| Compound | Symmetry | Functional | Remark | Result |
|---|---|---|---|---|
| CsSm(SeO$_{3}$)$_{2}$ | C2/c | HSE | 4f levels left out | theoretical smallest valence-to-conduction band separation at the same k-point 5.55 eV |
| Zn$_{5}$SeS$_{4}$ | P3m1 | HSE | - | theoretical smallest valence-to-conduction band separation at the same k-point 2.74 eV; theoretical band gap in the presence of spin-orbit coupling 2.61 eV; theoretical SOC-corrected minimum direct gap 2.61 eV |
| KNbSiO$_{5}$ | C2/c | HSE | - | theoretical smallest valence-to-conduction band separation at the same k-point 4.36 eV; theoretical band gap in the presence of spin-orbit coupling 4.28 eV |
| V$_{7}$Sb$_{3}$O$_{24}$ | P1 | HSE | - | theoretical smallest valence-to-conduction band separation at the same k-point 2.34 eV; theoretical band gap in the presence of spin-orbit coupling 2.32 eV |
| Gd$_{2}$Si$_{2}$O$_{7}$ | C2/m | HSE | - | theoretical smallest valence-to-conduction band separation at the same k-point 6.39 eV |
| C$_{6}$H$_{7}$ClN$_{2}$O$_{3}$ | P2$_{1}$/c | r2SCAN+rVV10 | - | theoretical smallest valence-to-conduction band separation at the same k-point 2.19 eV |
| PuZnAsO | R$\bar{3}$m | HSE | - | theoretical smallest valence-to-conduction band separation at the same k-point 0.91 eV |
| SrPdUO6 | P-31c | HSE | - | theoretical smallest valence-to-conduction band separation at the same k-point 3.08 eV; theoretical band gap in the presence of spin-orbit coupling 2.87 eV; theoretical SOC-corrected minimum direct gap 2.87 eV |
| NaHgAlCl$_{6}$ | C2 | HSE | - | theoretical smallest valence-to-conduction band separation at the same k-point 5.03 eV; theoretical band gap in the presence of spin-orbit coupling 4.84 eV; theoretical SOC-corrected minimum direct gap 5.02 eV |
| MgAl$_{2}$Si$_{6}$O$_{16}$ | P1 | HSE | - | theoretical smallest valence-to-conduction band separation at the same k-point 6.64 eV; theoretical band gap in the presence of spin-orbit coupling 6.62 eV |
| Ag$_{5}$AuF$_{4}$ | Cm | HSE | - | theoretical smallest valence-to-conduction band separation at the same k-point 2.11 eV; theoretical band gap in the presence of spin-orbit coupling 1.91 eV; theoretical SOC-corrected minimum direct gap 2.00 eV |
| C$_{32}$H$_{22}$CuN$_{8}$O$_{4}$S$_{4}$ | P1 | HSE | - | theoretical smallest valence-to-conduction band separation at the same k-point 1.70 eV |
| RbOsH$_{2}$Cl$_{8}$ | P$\bar{1}$ | HSE | - | theoretical smallest valence-to-conduction band separation at the same k-point 2.32 eV |
| LaCuMgFeO$_{6}$ | Pc | HSE | - | theoretical smallest valence-to-conduction band separation at the same k-point 1.09 eV |
| Ge$_{2}$As$_{2}$Se$_{5}$ | P$\bar{3}$m1 | HSE | - | theoretical smallest valence-to-conduction band separation at the same k-point 0.74 eV; theoretical band gap in the presence of spin-orbit coupling 0.70 eV |
| Li$_{3}$Nb$_{6}$O$_{11}$ | P$\bar{3}$m1 | HSE | - | theoretical smallest valence-to-conduction band separation at the same k-point 0.20 eV |